Calculated properties

Compound	Case	Method	Breaking zirconium–nitrogen bond distance [Å]	MBO of the breaking Zr–N bond	Breaking hydrogen–silicon bond distance [Å]	MBO of the breaking H–Si bond	Zr···Si separation in the nascent bond [Å]	Mayer bond order of the developing zirconium–silicon bond
gas-phase Zr(N(CH₃)₂)4/SiH₄ silylation transition state leading to Zr(N(CH₃)₂)3(SiH₃) + HN(CH₃)₂	singlet pathway	ωB97X-D3(BJ)	2.20	0.50	1.85	0.53	3.04	0.40